Calculated properties

hexagonal gallium nitride, (0001) biaxial strain, ε = +1% / GGA-PBEsol / strain energy: 2.869 meV/atom / mean in-plane stress (negative in compression): 4.133 GPa
Ba2Sb2O5 in P21/c / SevenNet-l3i5 (machine-learned potential) / softest optical mode frequency at q = 0 (negative if unstable): 44.30 cm-1
HfTiV2Se8 in Cmm2 / revPBE (remark: doubtful: it includes the strain energy of another functional's geometry) / enthalpy of formation: -0.73 eV atom⁻¹
Ag2TaNbO6 in R-3 / PW91 / harmonic mean of the directional hole effective masses: 1.759 m_0
CoFe in C2/m / GGA-PBE / mass per unit volume: 8.360 g/cm^3 / mean nearest-neighbour (NN) spacing: 2.434 Å / lattice parameter a: 4.916 Å / b lattice parameter: 8.033 Å / c-axis lattice parameter: 4.894 Å / ∠(a, c) of the conventional cell: 109.3 degrees [measured: CoFe (wairauite, Pm-3m): density 8.2 g/cm³]
Ba2Ni2Cd in C2/c / GGA-PBE / maximum spin magnetic moment on a single atom: 0.000 Bohr magnetons
PbSiSb2 in R3m, pressure: 2 GPa / SCAN / mean carrier speed at the Fermi energy: 9.318 10⁵ m/s
HfMoSi in Pnma / GGA-PBEsol / DOS within ~0.4 eV of EF: 0.438 states/eV per atom